Computed values

| Formula | Symmetry | System | Functional | Result |
|---|---|---|---|---|
| C15 NbCr2 | Fd-3m | Ga substituting for Cr, 1 in 16 | PBEsol | density of states within about 0.4 eV of the Fermi level 0.978 states/eV per atom |
| rubidium cobalt fluoride Rb$_2$CoF$_4$ | No. 139 | (001) face, 20.5 Å film | r2SCAN | density of states within about 0.2 eV of the Fermi level 0.616 states/eV per atom; spin polarisation near the Fermi level -100 %; largest spin moment on one atom 2.749 μB |